[HSE06] oxygen vacancy with added hydrogen near the interface between Al₂O₃ and (001) germanium, interface 1 (upper Ge(001) against Al₂O₃) + 0.4 Å into a-Al₂O₃ (remark: one site in one model; one charge is only metastable; includes a wider rearrangement of the stack; its rebonding leaves an atom further out short of a bond; this method missed its lab check): transition level above valence band of Ge (+1/0) = 1.18 eV